| Compound | Case | Theory | Remark | Result |
|---|---|---|---|---|
| 4H-SiC | boron–scandium complex (B_C–Sc_Si), 4H polytype, charge -1, spin 1/2, on the hexagonal site of C and the quasi-cubic site of Si, about Cs symmetry, nucleus: C with 4 Si at 1.87 to 1.89 Å, 2.97 Å from the atom with the most spin, mean of 2 alike | DD-PBE0 on HSE06 geometries | - | ¹³C isotropic hyperfine parameter a_iso 7.08 MHz; ¹³C anisotropic hyperfine parameter b (A∥ = a + 2b) 1.83 MHz; ∫(ρ↑ − ρ↓) dV over the atom's Voronoi cell 0.015 electrons |
| cubic diamond (C) | magnesium–sulfur complex (Mg_C–S_C), charge -1, spin 1/2, about Cs symmetry, nucleus: C with 3 C at 1.47 to 1.52 Å and 1 Mg at 1.80 Å, 2.61 Å from the atom with the most spin | r2SCAN on HSE06 geometries | this charge is never the stable one; probably depends on the cell's size; in a test radical the isotropic part was over 25% off the all-electron value | ¹³C isotropic hyperfine parameter a_iso 22.8 MHz; ¹³C anisotropic hyperfine parameter b (A∥ = a + 2b) 2.07 MHz |